Within r2SCAN+rVV10, the reaction Ga-O + NH3 → Ga-NH2 + H-O of one molecule with one Ga-O bond in amorphous Ga2O3 (at one 1.88 Å bond picked as typical, with the attacked Ga bonded to 4 O, and the leaving O to 3 Ga at angles of 123° and 136° to the bond, before the molecule comes) (remark: a learned potential made the glass) is found to have a Bader charge on the attacked Ga atom of 1.94 e and a QTAIM charge of the leaving O atom of -1.33 e.
Within DD-PBE0 on HSE06 geometries, Mg on Hf's site next to Si on Hf's site in HfO2 [Pca21] (charge -1, spin 1/2, about C1 symmetry, nucleus: Hf with 7 O at 2.09 to 2.22 Å, 3.58 Å from the atom with the most spin) (remark: this charge is never the stable one; the electron may be partly the host's own) is found to have a net spin within the atom's Voronoi cell of 0.000 electrons.
Within r2SCAN with half a core hole, an O atom (neighbours Zn at 1.90 Å (which has 3 O), Zn at 1.97 Å (4 O), Zn at 2.02 Å (4 O), Zn at 2.05 Å (4 O); 2.74 Å from the defect) at an O vacancy (charge +2; the missing O was bonded to 1 Ga and 3 Zn; nearest metals Zn at 2.3 Å, Zn at 2.5 Å, Zn at 2.6 Å, Ga at 2.8 Å and Zn at 3.2 Å) in amorphous In-Ga-Zn oxide (In:Ga:Zn = 1:3:6) (1 eV broadening, energy scale calibrated to ZnO's measured peak) (remark: not checked against measurements; a learned potential made the glass; includes a lasting rearrangement of the glass) is found to have an O K-edge XAS peak cross-section (1st of 2 peaks) of 0.96 Mb and an O K-edge XAS peak cross-section (peak 2 of 2) of 1.21 Mb.
A barium-for-gallium substitution (Ba_{Ga}) in zincblende GaP was studied in HSE (remark: not checked against measurements), where its no-phonon line energy for electron trapping by the defect in charge state 0 equals 1.22 eV, its reorganization energy for electron capture by the q = 0 defect equals 0.30 eV, its average vibrational quantum for electron capture by a centre of charge 0 equals 33 meV, its lower-bound estimate of the Huang–Rhys parameter S for electron trapping in charge state 0 equals 8.9, its classical nonradiative multiphonon (NMP) barrier for electron capture in charge state 0 equals 0.72 eV and its free-to-bound emission peak (radiative electron capture, initial q = 0) equals 0.92 eV.
An O atom (bonded to 4 Zn at 1.91 to 2.04 Å) in amorphous gallium-zinc oxide (1:5 Ga:Zn) (non-defective cell, melt-quench realization 4) was studied in r2SCAN with semicore states (remark: such values missed their lab check; a learned potential made the glass), where its ¹⁷O quadrupole coupling constant (C_Q) equals -2.78 MHz.
An In atom (bonded to 6 O at 2.08 to 2.34 Å) in amorphous In-Ga oxide (In:Ga = 1:5) (defect-free, quenched sample 8) was studied in LAK on r2SCAN geometries (remark: such values missed their lab check, which had only other elements; a learned potential made the glass), where its ¹¹⁵In NMR quadrupolar coupling parameter C_Q equals 234 MHz.
The sulfur-vacancy pair (S_{As}–Va_{As}) in zincblende GaAs [F-43m, No. 216] (μ_tot(q = +1) = 1 μB, μ_tot(q = 0) = 0 μB) was studied in HISS (remark: one charge is never the lowest (negative U)), where its ΔQ (+1/0) equals 10.43 amu^½ Å and its largest atomic displacement between the +1 and 0 charge states equals 0.87 Å.
Within r²SCAN, the phosphorus self-interstitial (P_{i}) in zincblende InP [F-43m, No. 216] (charge 0, Cs symmetry, further mode above the host's phonon bands: the highest of 3, largest on a P with 4 In and 1 P as neighbours) is found to have a harmonic frequency of 359 cm-1.
Within HSE06 on r2SCAN geometries, an In atom (with a share of the trapped electrons; neighbours O at 2.18, 2.22, 2.31, 2.40 and 2.51 Å; nearest metal Ga at 2.86 Å; 1.98 Å from the defect) at an O vacancy with one H 2.1 Å away (charge -1; as H on metal; the missing O was bonded to 2 In and 1 Ga; the metals nearest to the vacant site are Ga at 1.6 Å, In at 2.0 Å, In at 2.2 Å, In at 3.7 Å and Ga at 3.7 Å) in amorphous indium-gallium oxide (1:1 In:Ga) (remark: such values missed their lab check, which had only other elements; a learned potential made the glass; it may ionize in a larger cell; metals trap two of the electrons, and in HSE06 such forms are almost never as stable as charge +1) is found to have a ¹¹⁵In NMR quadrupolar coupling parameter C_Q of 314 MHz and an electric field gradient asymmetry parameter of 0.21.
a rearranged form of amorphous SiO2 with free OH, after adsorbing 2.8 HF per nm² (1.45 nm² cell) was studied in rev-vdW-DF2//r2SCAN+rVV10 (remark: a rebuilt layer, which a real surface needn't reach; one patch of a glass that a learned potential made), where its shift of the vacuum level from the unmodified surface, relative to the potential deep in the slab equals 0.37 eV.
Within HSE06 on r2SCAN geometries, an O atom (bonded to 4 Zn; 3.22 Å from the defect) at an O vacancy holding one H (charge +1; as H on metal; the missing O was bonded to 4 Zn; nearest metals Zn at 1.9 Å, Zn at 2.0 Å, Zn at 2.1 Å, Zn at 2.1 Å and Zn at 3.5 Å) in amorphous indium-zinc oxide (1:5 In:Zn) (remark: such values missed their lab check; a learned potential made the glass) is found to have a ¹⁷O quadrupole coupling constant (C_Q) of 1.39 MHz.
the O-transfer step from adsorbed CF2O to the Pt(111) surface, CF2O* → CF2* + O* was studied in harmonic transition-state theory on RPBE//rev-vdW-DF2 (remark: the reactant is unbound in this method, so this means little), where its base-10 logarithm of the forward reaction rate constant in s⁻¹ at 200 °C equals -9.6, its base-10 logarithm of the forward reaction rate constant in s⁻¹ at 300 °C equals -6.0 and its base-10 logarithm of the forward reaction rate constant in s⁻¹ at 400 °C equals -3.5.